compound; space group; case; functional; half the trace of the surface stress tensor (tensile positive) [N/m]
tetragonal In2AgSbTe2(116) slab; I-4m2; In2AgSbTe2-terminated, with In2AgSbTe2 beneath; r2SCAN+rVV10; 0.4
Tm4Ni2InGe4; C2/m; (010) surface, ending in Tm4Ni2InGe4 over Tm4Ni2InGe4; DFT-r2SCAN; 1.6
trigonal Mg4Bi2O9(01-11) slab; P-3c1; O-terminated, with Mg and O beneath; DFT-r2SCAN; -0.1
monoclinic Bi3AsTe3(101) slab; P21/m; Bi-terminated, with AsTe3 beneath; r2SCAN+rVV10; 0.3